Computed values

amorphous HfO2 with 6.7 F per nm², surface Hf atom (bonded to 2 O and 5 F; 1.9 Å below the adsorbate-free surface's top heavy atom) beside intact adsorbed HfCl4, coverage 0.84 per nm²; PBEsol ΔSCF on r2SCAN+rVV10 geometries (remark: its lab check passed, but had no case like this; one small patch, and a learned potential made the glass; the surface is metastable, as it has a lower form; a bond of the surface opens; less sure for a transition metal in a compound); hafnium 4f7/2 core-electron binding energy shift (ΔCEBE) from the same level in the substrate 1.50 eV